Calculated properties

At the r2SCAN+rVV10 level, monoclinic (C₃H₆O)(Br₂) in C2/c, no. 15 shows a ΔE_f of -0.29 eV atom⁻¹. At the r²SCAN level, tetragonal Cu₂MnGe in P4/mmm, no. 123 shows a ΔE_f of -0.08 eV atom⁻¹. At the r2SCAN+rVV10 level, triclinic Cs₂TiSe₂S in P1̄, no. 2 shows a ΔE_f of -1.54 eV atom⁻¹. According to r²SCAN, tetragonal MgAg₅Ga in P4/mmm, no. 123 has a ΔE_f of -0.01 eV atom⁻¹. At the r2SCAN+U level, trigonal LiMnCrF₆ in P3̄1c, no. 163 shows a ΔE_f of -3.02 eV atom⁻¹. According to r2SCAN+rVV10, rhombohedral Sr₂AgN in R3m, no. 160 has a ΔE_f of -0.50 eV atom⁻¹. At the r²SCAN level, tetragonal Ce₂CuIn₈ in P4/mmm, no. 123 shows a ΔE_f of -0.42 eV atom⁻¹. At the r²SCAN level, tetragonal Mg₄ZnGa₃ in P4/mmm, no. 123 shows a ΔE_f of -0.10 eV atom⁻¹. At the r²SCAN level, hexagonal CaMgGa in P6̄2m, no. 189 shows a ΔE_f of -0.39 eV atom⁻¹. At the r2SCAN+rVV10 level, Na6MoAs4 in P63mc shows a ΔE_f of -0.52 eV atom⁻¹. At the r²SCAN level, LaY5Se6 in C2/m shows a ΔE_f of -2.04 eV atom⁻¹. According to r²SCAN, Sc4Ni2Rh in R-3m has a ΔE_f of -0.55 eV atom⁻¹. At the r²SCAN level, monoclinic LiVO₂F₂ in P2₁/m, no. 11 shows a ΔE_f of -2.83 eV atom⁻¹. According to r2SCAN+U, tetragonal Sr₂NiO₃F in I4mm, no. 107 has a ΔE_f of -2.61 eV atom⁻¹. At the r2SCAN+rVV10 level, C32H26CoF6N4O6 in P-1 shows a ΔE_f of -0.38 eV atom⁻¹. At the r²SCAN level, orthorhombic Ti₅Pt₆Al in Cmmm, no. 65 shows a ΔE_f of -0.99 eV atom⁻¹.